Calculated properties

Ti5Ga3O (P63/mcm, no. 193), (21-32) slab by r²SCAN => work function 3.79 eV
Nb3W2Mo4 (P-3m1), (0001) surface by r²SCAN => surface formation energy 2.96 J/m2
Li2CoO2F (P-3m1) by r2SCAN+U => K0 134 GPa
Ta12MoO33 (C2) by r2SCAN+rVV10 => volume per atom 13.7 Å³/atom
CdInAsS (R3m, no. 160) by r2SCAN+rVV10 => κL along a at room temperature (BTE, r2SCAN) 12.88 W m⁻¹ K⁻¹, lattice thermal conductivity along the b axis at room temperature (BTE, r2SCAN) 12.88 W m⁻¹ K⁻¹, phonon thermal conductivity along the c axis at room temperature from r2SCAN Boltzmann transport calculations 12.32 W m⁻¹ K⁻¹, phonon mean free path at 50% cumulative lattice thermal conductivity at room temperature (BTE, r2SCAN) 181.1 nm, lattice contribution to the thermal conductivity at room temperature (directional average, single isotope per element, r2SCAN + BTE) 12.95 W m⁻¹ K⁻¹, four-phonon scattering fraction for heat-carrying modes at room temperature from the Boltzmann transport equation with r2SCAN 28.3 %
Zr2Pd3Cd (P4/mmm, no. 123) by r²SCAN => K0 126 GPa
K2Ca2Ge2O7 (P-31m, no. 162) by MPB, on r2SCAN with the gap of HSE06 => min. wavelength for anomalous dispersion (negative β2) in a waveguide 658 nm
Mg4ZnSe5 (I-4, no. 82), (112) slab by r2SCAN+rVV10 => surface formation energy 0.80 J/m2
GeVO4 (I41md) by r²SCAN => volume per atom 9.6 Å³/atom
GeSi2Se6 (C2/c) by HSE06 => calculated band gap 2.08 eV
Ge3Te4 (Pna21, no. 33) by HSEsol => total magnetic moment per atom 0.00 μB/atom
MnPdSb6 (C2/m, no. 12) by r²SCAN => formation energy from the elements -0.17 eV/atom
Zr2MnB2 (P4/mbm, no. 127) by r²SCAN => formation energy from the elements -0.56 eV/atom
ZrNbC2 (R-3m, no. 166) by phonons alone in r2SCAN, at 300 K => electron mean free path at room temperature 5.1 nm, phonon contribution to the electrical resistivity at room temperature 22.47 uOhm cm; vs expt.: Zr0.5Nb0.5C (alloy, Fm-3m): resistivity 68 μΩ cm (before irradiation)
AgAsS (Pnma, no. 62) by r2SCAN+rVV10 => volume per atom 23.0 Å³/atom
MAB phase Mn2AlB2 (Cmmm, no. 65), (101) slab by r²SCAN => work function 4.75 eV
Al2SbSe4 (P4/nnc, no. 126) by derived from AMSET without the carriers' screening of phonons (r2SCAN's bands fitted to HSE06's, with spin-orbit coupling), and from the phonons' Boltzmann equation (r2SCAN+rVV10) => peak n-type ZT at 900 K with the lattice thermal conductivity scaled from 300 K 0.123
Ca4OsN4 (P-1, no. 2) by r²SCAN => shear modulus μ 52 GPa, modulus of elasticity 132 GPa
Sm2Zr2O7 (Fd-3m), (111) surface by r²SCAN => surface formation energy 1.08 J/m2
Li8PbO6 (R-3, no. 148) by harmonic phonons in HSE06 (as a correction to r2SCAN's) => rms vibrational amplitude of lithium along a single axis at 298 K with the HSE06 hybrid functional 0.114 angstrom, Li phonon band center from HSE06 425 cm-1
La2SiO5 (P21/c, no. 14) by r2SCAN with the gap of HSE06, with independent particles => imaginary refractive index k of the film at 193 nm 0.05, n (film, λ = 193 nm) 2.41
ScPt5Al2 (I4/mmm, no. 139), (116) slab by r²SCAN => work function 4.73 eV
SrCu2Sb2 (P4/nmm), (111) surface by r2SCAN+rVV10 => work function 4.14 eV
YRu2Al10 (Cmcm, no. 63), (010) slab by r²SCAN => surface formation energy 1.53 J/m2